DFT results

1. amorphous SiO2 with a surface OH density of 4.1 nm⁻², etch step (*O)SiF3 + H2S(g) → *OH + SiF3(SH)(g) (H2S breaking the last Si-O back bond; once the site has reacted with 2 HF), at the Si that starts bonded to F at 1.56, F at 1.57, F at 1.57 and O at 1.60 Å, whose 1.60 Å bond breaks, 1.45 nm² cell: transition-state theory on RPBE//r2SCAN+rVV10 (remark: r2SCAN+rVV10 missed its lab check on barriers; one patch of a glass that a learned potential made; one site of one small amorphous model; the surface is metastable, as it has a lower form) log10(r/s⁻¹) for barrier crossing per vacant site from the gas at 1 Torr and 25 °C -23.5, log10(r/s⁻¹) for barrier crossing per vacant site from the gas at 1 Torr and 250 °C -12.6, log10(r/s⁻¹) for barrier crossing per vacant site from the gas at 1 Torr and 600 °C -6.7
2. gaseous Mg(allyl)⁺, singlet, cation of: (allyl)magnesium: PBE0-D3(BJ)//ωB97X-D3(BJ) triplet energy relative to the singlet (without ZPE) 0.32 eV
3. clean Si(001)-2×1, reaction SiCl2(g) → SiCl2* (addition to dangling bonds; the Si atom bridges the two sites) at the two atoms of one dimer (bare Si and bare Si), 2.36 nm² cell: HSE06-D3(BJ)//r2SCAN+rVV10 (remark: not checked against measurements) reaction energy from separated reactants to product -2.68 eV
4. bare Pt(111), reaction Mo(CO)6 → Mo(CO)5* + CO* (dissociative adsorption), 1.07 nm² cell: transition-state theory on r2SCAN+rVV10 (remark: this method missed its lab check on barriers; its electronic state is in doubt) log k (base 10, s⁻¹) referenced to the adsorbed state, T = 100 °C 11.9
5. CH3NCCH2 on the mixed aluminum/nickel-terminated NiAl (110) surface: r2SCAN+rVV10//rev-vdW-DF2 (remark: the same calculation in rev-vdW-DF2 missed its lab check) E_ads (negative if bound) -2.21 eV, energy of formation from CH4(g), NH3(g) and H2(g) 3.48 eV
6. Cl/Ru(0001) with 4.0 Cl atoms nm⁻² adsorbed on the originally clean surface, 0.76 nm² cell: RPBE//r2SCAN+rVV10 (remark: r2SCAN+rVV10 missed its lab check on level shifts) work function 4.72 eV, shift in work function (ΔΦ) caused by the surface modification -0.08 eV
7. gaseous RhOBr, name: bromooxorhodium: ωB97X-D3(BJ) ZPE 0.087 eV
8. the reaction NH* + O* → OH* + N* on N-terminated ε-TaN(10-11): r2SCAN+rVV10//rev-vdW-DF2 (remark: not checked against measurements) surface reaction energy ΔE, each adsorbate in its own cell 1.11 eV